Calculated properties

With PBEsol, we obtain for monoclinic scandium aluminum gallium silicide Sc6AlGaSi4 (space group C2/m) (-0.8% biaxial strain in the (001) plane) a lowest optical phonon frequency at Γ (imaginary shown as negative) of 109.7 cm-1.

Calculations on monoclinic K3Sc3Se2STe3 (space group Cm) (-0.8% uniaxial strain along [100]) with r2SCAN+SOC yield a volume per atom of 28.5 A^3/atom.